First-principles data

With optB88-vdW//rev-vdW-DF2, we obtain for the reaction Zr(MeCp)(CH3)* → Zr(CH3)* + (MeCp)* on Al-terminated D023-ZrAl3(110) (remark: the same calculation in rev-vdW-DF2 missed its lab check) an E_a from the adsorbed reactant of 2.34 eV. With optB88-vdW//rev-vdW-DF2, we obtain for the reaction Al(CH3)2Cl* → Al(CH3)Cl* + CH3* on Al-terminated RuAl(100) precovered with 3.1 (Cp) per nm² (1.61 nm² cell) (remark: the same calculation in rev-vdW-DF2 missed its lab check on clean surfaces' barriers; the saddle has no imaginary mode on a rigid slab) an E_a from the adsorbed reactant of 1.14 eV.